Computed values

V4WRu3 [Im-3m]
functional: r2SCAN+rVV10
frequency ν_NQR of the highest ⁵¹V NQR transition: 0.52 MHz